Computed values

r2SCAN+U run on BaCaFe4O8 (P-31m, No. 162), (0001)-oriented surface, terminated by half a layer of BaO2 over 2 Fe, from the bulk band edges finished: IP = 5.70 eV